r2SCAN run on interstitial H in amorphous In-Hf oxide (In:Hf = 5:1), 155-atom sample no. 2 (remark: a learned potential made the glass; not checked against measurements; the RPA puts such levels lower in energy) finished: thermodynamic transition level (+1/-1) below EC (most favorable site per charge state, only hydride configurations at q = -1) = -1.07 eV
r2SCAN run on interstitial O in amorphous In-Ga-O with an In/Ga atomic ratio of 1/5, at a site where it rests at charge 0 as a peroxide ion, with O bonded to Ga at 2.00 Å, Ga at 2.09 Å, and O bonded to Ga at 1.87 Å, Ga at 1.99 Å (remark: a learned potential made the glass; not checked against measurements, and a related check on crystals missed; the RPA puts such levels lower in energy; one site in one model; includes a lasting rearrangement of the glass) finished: (0/2-) transition level below the conduction band = 1.15 eV
r2SCAN run on substitutional H on an O site in amorphous indium yttrium oxide (In/Y = 5/1), mean over sites (remark: a learned potential made the glass; not checked against measurements; the RPA puts such levels lower in energy; some of its traps are shallow in r2SCAN, and may ionise in a larger cell) finished: (+/-) transition level below the conduction band = -0.86 eV, energy of the conduction band minimum relative to the (+1/-1) transition level, after any downhill hop at each charge = -0.90 eV
HSE06 run on 2H-MoS2, point defect Be_Mo finished: (-/2-) double acceptor level below the conduction band = 0.40 eV
r2SCAN run on interstitial O in amorphous In-Ga-O with an In/Ga atomic ratio of 1/2, at a site where it rests at charge 0 as a peroxide ion, with O bonded to Ga at 1.93 Å, In at 2.58 Å, and O bonded to In at 2.09 Å, In at 2.22 Å (remark: a learned potential made the glass; not checked against measurements, and a related check on crystals missed; a single hole may be bound too weakly; one site in one model) finished: (-/2-) double acceptor level below the conduction band = 1.23 eV, (-/2-) double acceptor level above the valence band = 0.48 eV
HSE06 run on F on O's site in amorphous Ga-Zn oxide (Ga:Zn = 5:1), at an O site originally bonded to Ga at 1.79 Å, Ga at 1.88 Å, Ga at 1.91 Å (remark: a learned potential made the glass; not checked against measurements; one site in one model; one of its charges may have a lower form; it settled at another place or with other bonds) finished: (+/-) transition level below the conduction band = 0.42 eV
r2SCAN run on substitutional fluorine impurity (F_O) in an amorphous oxide of Ga and Zn in the atomic ratio 1:2, at an O site originally bonded to Ga at 1.86 Å, Ga at 1.88 Å, Zn at 1.96 Å (remark: a learned potential made the glass; not checked against measurements; one site in one model; one of its charges may have a lower form) finished: (+/-) transition level below the conduction band = -0.69 eV
HISS run on F_O defect in a-In-Ga-Zn-O with a cation ratio of In:Ga:Zn = 2:1:2, at an O site originally bonded to Zn at 2.00 Å, Zn at 2.10 Å, In at 2.15 Å, In at 2.18 Å (remark: a learned potential made the glass; not checked against measurements; one site in one model; includes a lasting rearrangement of the glass) finished: (+/-) transition level below the conduction band = -1.14 eV
HSE06 (relaxed in HSE06) run on interstitial H in amorphous In-Si-Zn oxide (In:Si:Zn = 3:1:2), 145-atom sample no. 6 (remark: a learned potential made the glass; not checked against measurements; the RPA puts such levels lower in energy) finished: thermodynamic transition level (+1/-1) below EC (most favorable site per charge state, only hydride configurations at q = -1) = -0.65 eV, EC − ε(+1/-1) with each charge state at its lowest-energy site = -0.26 eV
DD-RSH-CAM run on Al7BN8 (space group #8), vanadium-for-Al substitution, an ordered alloy, on the 4b site with 4 N neighbours at a mean 1.90 Å (remark: less sure for a partly filled d or f shell; a charge may not be stable; the carriers may be the host's own; this method missed its lab check) finished: (3-/4-) transition level below the conduction band = 0.04 eV
HSE06 (relaxed in HSE06) run on interstitial H in amorphous In-Sn-O with an In/Sn atomic ratio of 9/1, 153-atom sample no. 6 (remark: a learned potential made the glass; not checked against measurements; the RPA puts such levels lower in energy) finished: thermodynamic transition level (+1/-1) below EC (most favorable site per charge state, only hydride configurations at q = -1) = -1.53 eV, EC − ε(+1/-1) with each charge state at its lowest-energy site = -1.04 eV
rev-vdW-DF2 run on Zn_W defect in a free-standing 2H-WS2 monolayer (remark: such values missed their lab check) finished: (-/2-) double acceptor level below the conduction band = -0.16 eV